Computed values

MACE-MPA-0+D3(BJ) (machine-learned potential) predicts that a neutral S vacancy in BaS2 (space group C2/c) (24-atom cell, S-rich) has a formation energy E_f of 1.0 eV. In experiments on NbN (ε, hexagonal, P63/mmc), the formation enthalpy is -236.6 kJ/mol. PET-MAD-S 1.6 (machine-learned potential) predicts that WC-type NbN (space group P-6m2) has a formation energy of -1.4 eV per atom. DFT (PBEsol) gives a (10-10) slab of lonsdaleite (C) (space group No. 194) (8.7 Å film, hydrogen-capped) a surface energy γ relative to the bulk crystal and gas-phase H2 of -0.646 J/m2. LAK predicts that ScInN2 (space group Pmm2) has a calculated widest gap in the density of states around EF of 2.108 eV and a calculated HOMO-LUMO energy gap ΔEHL of 2.108 eV. GW (G₀W₀@PBE) gives ordered In0.5Al1.5O3 (space group No. 146) a calculated electronic band gap of 5.9 eV. DFT (PBE) predicts that ordered CuIn0.5Al0.5O2 (space group No. 12) has an atomic volume of 12 Å3/atom. DFT (PBEsol) predicts that ordered Al0.25Ga0.75P0.5As0.5 (space group No. 6) (remark: doubtful) has a static εr of 13. DFT-LDA predicts that the V(Co)^{0} defect in Co2 Ni3 Si10 (space group No. 12) (45-atom cell) has a density of electronic states g(E) within roughly 0.4 eV on either side of the Fermi level of 0.247 states/eV per atom.